| Formula | Symmetry | Case | Functional | Electron band mass [m_0] |
|---|---|---|---|---|
| bismuth sulfide | - | 2D sheet | GLLB-SC | 0.18 |
| Ba3HfZr2O9 | P4/mmm | - | DFT-PBEsol | 0.46 |
| PbCdS2O6 | Pm | - | DFT-PBEsol | 1.09 |
| lead iodide | - | 2D sheet | DFT (LDA) | 0.23 |
| InGa4AlP6 | P3m1 | on the lattice of InGa4AlAs6 | DFT-PBEsol | 0.06 |
| zirconium titanate | I4_1/a | - | DFT (LDA) | 1.86 |
| Sc4InN5 | R-3m | -2% biaxial strain in the (0001) plane | DFT-PBE | 0.36 |
| SnSiO4 | P321 | - | MS2 | 0.51 |
| Mg4HfSiO8 | C2/m | at 8 GPa | DFT (r2SCAN) | 0.49 |
| Mg4SSeTe2 | P3m1 | - | DFT (LDA) | 0.20 |
| Pb2ZnS2Se | P3m1 | - | DFT-PBE | 0.27 |
| B4P2AsSb | R3m | - | DFT-PBE | 0.31 |